First-principles data

the reaction Mo(acac)3(g) + 15/4 CH3OH(g) → Mo(s) + 39/4 CO(g) + 9 CH4(g) (acac: acetylacetonate) was studied in optB88-vdW//rev-vdW-DF2 (remark: this method missed its lab check, putting depositions too far uphill), where its ZPE-uncorrected reaction energy (electronic energies only) equals 6.50 eV, its Gibbs free energy of reaction at 200 °C and 1 bar partial pressure of each gas equals -4.58 eV, its Gibbs free energy of reaction at 300 °C and 1 bar partial pressure of each gas equals -6.62 eV and its Gibbs free energy of reaction at 400 °C and 1 bar partial pressure of each gas equals -8.63 eV. the reaction Ru(C6H6)(tmm)(g) + 4 CH3CH(CH3)OH(g) → Ru(s) + 4 CH3C(CH3)O(g) + 5 C2H4(g) (tmm: trimethylenemethane) was studied in RPBE//rev-vdW-DF2 (remark: this method missed its lab check, putting depositions too far uphill), where its ZPE-uncorrected reaction energy (electronic energies only) equals 1.09 eV, its Gibbs free energy of reaction at 200 °C and 1 bar partial pressure of each gas equals -3.01 eV, its Gibbs free energy of reaction at 300 °C and 1 bar partial pressure of each gas equals -3.76 eV and its Gibbs free energy of reaction at 400 °C and 1 bar partial pressure of each gas equals -4.50 eV. the reaction Ir(acac)(CO)2(g) + 27/2 H2O2(g) → Ir(s) + 7 CO2(g) + 17 H2O(g) (acac: acetylacetonate) was studied in optB88-vdW//rev-vdW-DF2 (remark: this method missed its lab check, putting depositions too far uphill), where its ZPE-uncorrected reaction energy (electronic energies only) equals -42.05 eV, its Gibbs free energy of reaction at 200 °C and 1 bar partial pressure of each gas equals -48.33 eV, its Gibbs free energy of reaction at 300 °C and 1 bar partial pressure of each gas equals -49.57 eV and its Gibbs free energy of reaction at 400 °C and 1 bar partial pressure of each gas equals -50.78 eV. the deposition of solid Rh from Rh(CH2CHCH2)3 vapor and 51/2 equiv of O3 gas with release of 9 CO2, 51/2 O2 and 15/2 H2O as gases was studied in RPBE//rev-vdW-DF2 (remark: this method missed its lab check, putting depositions too far uphill), where its ZPE-uncorrected reaction energy (electronic energies only) equals -91.27 eV, its Gibbs free energy of reaction at 200 °C and 1 bar partial pressure of each gas equals -101.45 eV, its Gibbs free energy of reaction at 300 °C and 1 bar partial pressure of each gas equals -103.68 eV and its Gibbs free energy of reaction at 400 °C and 1 bar partial pressure of each gas equals -105.84 eV.